Calculated properties

Crystal; Space group; System; Theory; Result
Ta₃Ti; Fm3̄m, #225; -; PBE; lattice constant a 6.601 Å
SrGa₂Al₂; C2/m, #12; La on the Sr site (LaSr), 16.7% La doping; PBEsol; "lattice constant a 11.71 Å; lattice constant b 4.429 Å; lattice constant c 8.754 Å; mean distance from the doped site to its 16 nearest neighbours 3.412 Å; change in volume per atom -0.811 %"
In3Ga2AlN6; Cm; C substituting for N (next to 3 Ga and 1 In), 1 in 18; PBE; "lattice constant a 12.45 Å; lattice constant b 3.380 Å; lattice constant c 8.084 Å; mean distance from the doped site to its 4 nearest neighbours 2.053 Å; change in volume per atom 0.638 %"
CdInGaSe4; I-4; Zn substituting for Ga, 1 in 5; PBE; "lattice constant a 5.851 Å; lattice constant c 11.56 Å; mean distance from the doped site to its 4 nearest neighbours 2.483 Å; change in volume per atom -0.432 %"